1. NaLi2As (Fm-3m): G0W0 with spin-orbit coupling computed band-gap energy 2.32 eV
2. Sr2(SO4)2·H2O (P31): r2SCAN net magnetization 0.00 μ_B/atom
3. Lu2MgHfAs4 (I4/mmm), (100) surface: r2SCAN surface formation energy 0.67 J/m2
4. Pb2TiS4 (Pbam): r2SCAN+rVV10 shear modulus G 26 GPa, Young's modulus of elasticity 62 GPa
5. Zr3Ti6SbO20 (P2): r2SCAN net magnetization 0.00 μ_B/atom
6. Zr2WCd2 (I4/mmm): r2SCAN computed band-gap energy 0.00 eV
7. Ac2MoO6 (I41/acd): r2SCAN net magnetization 0.00 μ_B/atom
8. VMoC (Pna21), O at infinite dilution: r2SCAN solution energy of O on the C site -2.00 eV, solution energy of O on the C site at saturation 1.83 eV, volume change per O atom substituting for C -0.5 Å^3
9. Be15Se17 (Cmm2): HSE06 computed smallest direct band-gap energy E_g,dir 1.22 eV
10. NaTlCu12Al16Th2O48 (Fm-3), (100) surface: r2SCAN (remark: may be polar) surface formation energy 1.73 J/m2
11. Hg5CdTe2S4 (C2): HSE06 computed band-gap energy 0.36 eV
12. SrCa12Bi4Se2Br10 (I4/mmm), (001) surface: r2SCAN surface formation energy 0.37 J/m2